Computed values

gaseous MnBr(CO)5, name: bromopentacarbonylmanganese
functional: ωB97X-D3(BJ)
Mn-Br distance: 2.485 Å
shortest Mn-C distance (center to ligand): 1.821 Å
longest Mn-C distance (center to ligand): 1.883 Å
smallest Br-Mn-C angle: 86 degrees
largest Br-Mn-C angle: 180 degrees
smallest C-Mn-C angle: 90 degrees

isolated neutral In–Sn atom pair, lowest-lying state found, classical elastic scattering, repulsive part of the interaction, vs. relative kinetic energy
functional: scalar-relativistic MP2
remark: not checked against measurements
momentum-transfer cross section (at 100 eV): 5.42 Å²

the gas-phase reaction AlHMe2 + H2O → AlMe2(OH) + H2
functional: r²SCAN-D4//PBE0-D3(BJ)
remark: not checked against measurements; the reactants first form a complex; the barrier from the reactants' complex may be much higher
activation enthalpy at 298 K (one step, from separated reactants): -46.6 kJ/mol

N vacancy near the Si$_{3}$N$_{4}$/polar-Al$_{0.25}$Ga$_{0.75}$N interfaces, Si$_{3}$N$_{4}$/Al$_{0.25}$Ga$_{0.75}$N interface #2 (N-polar, (000$\bar{1}$)), 5.3 Å on the amorphous Si$_{3}$N$_{4}$ side, bonded to 3 Si
functional: HSE06
remark: one site in one model; includes a wider rearrangement of the stack; not converged with the cell's size; this method missed its lab check
effective correlation energy U (charge +2): -0.37 eV